Computed values

Task: estimate the DFT-r2SCAN result for RhAl (CsCl prototype), Σ3 (112)[1-10] symmetric tilt grain boundary, Cu on Al site (one solute atom per 0.87 nm²) (remark: not checked against measurements).
Answer: E_seg,min (from a substitutional site in bulk RhAl, negative if bound) -0.08 eV